DD-RSH-CAM gives CSe2 (space group Cmce, No. 64) (at 3 gigapascals) a calculated band gap Eg of 2.60 eV.

PBEsol+DMFT predicts that VAu6Li (space group P4/mmm) has a highest long-lived on-site d-electron moment in the paramagnetic (PM) phase of 3.285 Bohr magnetons and a largest unscreened (instantaneous) d-shell local moment of 3.452 Bohr magnetons.

MACE-MPA-0 (machine-learned potential) gives Cu2GeTe3 (space group Cm, No. 8) a ΔHf of -0.09 eV atom⁻¹. When Cu2GeTe3 (phase not stated) is measured, the formation enthalpy is -92 kJ/mol (298 K, EMF).

evGW0@r2SCAN gives Pb3ZnSSe3 (space group Amm2, No. 38) (at 1.5 gigapascals) a calculated band gap Eg of 0.76 eV.

MS-B86bl predicts that La2Pd2In (space group P4/mbm, No. 127) has a V/N of 24.7 Å3/atom.

DFT (r2SCAN) predicts that hexagonal K3Bi (space group P6_3/mmc, No. 194) (at 2 gigapascals) has a lowest ω_opt(Γ) (< 0 if imaginary) of 32.70 cm^-1.

rVV10 gives C26H8Br2F14N2O4 (space group P-1, No. 2) a calculated band gap Eg of 1.73 eV.

hybrid DFT (HSE06) gives W5MoN6 (space group P3m1) (+2% biaxial strain in the (0001) plane, other dimensions held) a calculated band gap Eg of 0.00 eV.

DFT (PBEsol) gives Ge3S2Te4 (space group P3m1) (at 1 GPa) an electronic DOS in a window of about ±0.2 eV centered on the Fermi energy of 0.661 states/eV per atom.

hybrid DFT (HSE06) predicts that CoIn2 (space group Fddd, No. 70) (uniaxial [001] strain of +1.5%, laterally clamped) has an electronic DOS in a window of about ±0.4 eV centered on the Fermi energy of 0.442 states/eV per atom, an elastic strain energy of 2.192 meV atom⁻¹ and a stress along the uniaxial loading direction (positive for tension) of 2.546 GPa.

DFT (r2SCAN) predicts that LaY4In5 (space group P4/mmm) has a ΔHf of -0.63 eV atom⁻¹.

DFT (PBEsol) predicts that InGa2Al3As6 (space group P3m1, No. 156) (lattice fixed to that of InGa2Al3P6) has a bulk modulus B of 109 GPa.

hybrid DFT (HSE06) gives Pb3O4 (space group Pbam, No. 55) (at 3 gigapascals) an electron band mass of 0.46 m₀.

DFT (PBEsol) predicts that V2TaIr9 (space group P4/mmm, No. 123) has a bulk modulus B of 355 GPa.

DFT (PBEsol) predicts that ZrTaGa4 (space group P6/mmm, No. 191) has a ΔHf of -0.23 eV atom⁻¹.

DFT (r2SCAN) predicts that Ca3GeO5 (space group P-43m, No. 215) (-1.5% biaxial (001) strain at constant perpendicular cell length) has an elastic strain energy of 5.292 meV atom⁻¹ and a direction-averaged in-plane stress σip (positive for tension) of -3.610 GPa.

hybrid DFT (HSE06) predicts that Ca3La3As2PS3 (space group Cm, No. 8) has a calculated density of 4.249 g cm⁻³, a mean NN distance of 2.946 angstrom, a cell length a of 7.350 angstrom, a b-axis length of 12.73 angstrom, a cell parameter along the c axis of 7.228 angstrom and an interaxial angle β in the conventional cell of 109.8 °.

DFT (PBEsol) gives SrPd5Ge2 (space group Immm, No. 71) (biaxial ε∥ = +1.2%, (001) plane) an electronic DOS in a window of about ±0.2 eV centered on the Fermi energy of 0.416 states/eV per atom, an elastic strain energy of 2.771 meV atom⁻¹ and a direction-averaged in-plane stress σip (positive for tension) of 2.155 GPa.

rev-vdW-DF2 gives cubic NO2 (space group Im-3, No. 204) a hole effective mass mh* harmonically averaged over directions of 2.087 m₀ and a median photon energy hν for optical transitions of 5.112 eV.

SevenNet-0+D3(BJ) (machine-learned potential) gives C6H18B3Cl6N3Pb3 (space group R3c, No. 161) (remark: without LO-TO splitting) an ω_max(Γ) of 3334 cm^-1.

DFT (PBEsol) gives Ti7NbS8 (space group P-6m2, No. 187) an electronic DOS in a window of about ±0.4 eV centered on the Fermi energy of 0.386 states/eV per atom.

DFT (PBEsol) predicts that Ir5CoAl4 (space group P4/mmm) has a ΔHf of -0.70 eV atom⁻¹.

DFT (PBEsol) predicts that Li7TaO6 (space group R3, No. 146) (biaxial ε∥ = -0.5%, (10-10) plane) has a calculated band gap Eg of 4.43 eV.

HISS predicts that YZnSb (space group P63/mmc) has an electronic DOS in a window of about ±0.4 eV centered on the Fermi energy of 0.462 states/eV per atom.